Calculated properties

Pt3NiY4 [#6] by r²SCAN → elastic constant (C11) 150 GPa, elastic constant (C12) 101 GPa, elastic constant (C13) 70.3 GPa, elastic constant (C22) 141 GPa, elastic constant (C23) 92.8 GPa, elastic constant (C33) 120 GPa
V2PaK3O8 [#12] by r2SCAN shifted to the HSE06 gap → theoretical onset above band gap 0.14 eV, onset of direct absorption at 10 per μm 2.74 eV, direct absorption at 589 nm 0.00 per μm, efficiency of an ideal solar cell 0.5 μm thick by direct absorption 8.4 %
IrPdPt [C2/m] by r²SCAN → volume 14.7 Å³ per atom
TiLi2K2S4 [#132] by r²SCAN → field gradient Vzz (K) 0.171 ×10²¹ V/m², field gradient's asymmetry (K) 0.31, quadrupole coupling size (K) 0.249 MHz, highest NQR line (K) 0.127 MHz, field gradient Vzz (Li) 0.051 ×10²¹ V/m², field gradient's asymmetry (Li) 0.51
NbKS2 [#194] by r2SCAN + spin-orbit coupling → r2SCAN gap with the coupling 0.98 eV
ZnPtRhNb [#119] by r²SCAN → wavelength (dip in reflectance) 650 nm, reflectance (dip in reflectance) 51 %
K2PuO4 [I4/mmm] by r²SCAN → nearest neighbours (Pu–O) 1.88 Å, nearest neighbours (K–O) 2.71 Å
ZrS2 [#194] by HSE06 → theoretical band gap 1.66 eV [measured: ZrS2 (P-3m1): band gap = 1.82 eV]
TlZnP3O9 [Pbcm] by r2SCAN shifted to the HSE06 gap → refractive index at long wavelengths 1.67, electronic permittivity 2.80, refractive index at 589 nm 1.69, birefringence at long wavelengths 0.007, birefringence at 589 nm 0.009, Abbe number 50
Tl3La2AcSe6 [C2/m] by r2SCAN+rVV10 → energy of formation -1.64 eV per atom
ZnCeRbSe3 [#63] by r2SCAN+rVV10 → distance to the next valence band of its spin 0.00 eV, distance to the valence top of the other spin 1.53 eV
Sn2GeF8 [#12] by r2SCAN+rVV10 → mean Bader charge (Sn) 1.67 e, mean Bader charge (Ge) 2.80 e, mean Bader charge (F) -0.77 e